MgCdHg2Te4 (space group R3m)
functional: r2SCAN+SOC
remark: doubtful: the gap is so narrow that the bands may be crossed or inverted
calculated band gap: 0.1 eV

NaLiMn2Cl6 (space group R3)
functional: DD-RSH-CAM
calculated band gap: 7.5 eV

Au6Ag2In (space group C2/m)
functional: r2SCAN+SOC
remark: doubtful: it includes the strain energy of another functional's geometry
E_form: -0.1 eV/atom

YRh2Zn4 (space group P4_2/mnm), (100)-oriented surface, film thickness 3.7 Å
functional: BEEF-vdW
remark: doubtful: it includes the strain energy of another functional's geometry
surface formation energy: 1.2 J/m²